Simulation summary

formula; space group; case; method; result
ScVC2; R-3m; Ti substituting for Sc, 14.3% Ti; PBE; "lattice constant a 3.063 Å; lattice constant c 15.32 Å; mean distance from the doped site to its 6 nearest neighbours 2.201 Å; change in volume per atom -1.391 %"
trigonal Al3NP2; P3m1; C-on-N substitution, 1/4 substitution; r²SCAN; "lattice constant a 3.578 Å; lattice constant c 9.127 Å; mean distance from the doped site to its nearest neighbour 1.937 Å; change in volume per atom 0.093 %"